Calculated properties

compound, space group, system, lab value, method, remark, result
CaZnO2, P3m1, "Y atom occupying a Ca lattice site (YCa) (site 1 of 3), 1/12 substitution", -, vdW-DF-C09, "doubtful: the moment doesn't fit the electron count, so bands are partly filled on this k-mesh", total spin moment ms of the cell 0.555 μB; largest single-site spin moment (m_max) 0.026 μB
CoNiCuSn, P21/m, -, -, MACE-MPA-0 (machine-learned potential), without LO-TO splitting, top zone-centre optical mode 219 cm-1
Ag(001) surface, -, 10.4 Å thick layer, Ag (Fm-3m): mean surface energy = 1.14 J/m² (crystal-vapor), PET-MAD-S 1.6 (machine-learned potential), -, γ_surf 1.04 J m⁻²
Si3Ge2Sn, P3m1, "neutral Sn interstitial, under +1% of biaxial strain in the (0001) plane (on the ordered crystal's own axes), 24-atom cell", -, DFT (PBEsol), -, maximum change in position of a host atom 2.772 Å